First-principles data

Formula; Case; Method; Remark; Transition level above valence band of bixbyite In2O3 (+3/-1) [eV]
C on O's site with added H near the interface of amorphous Al2O3 on bixbyite In2O3(001); 6.2 Å into the bixbyite In2O3 from interface 1; HISS; "one site in one model; includes a wider rearrangement of the stack; the same calculation in HSE06 missed its lab check"; 3.08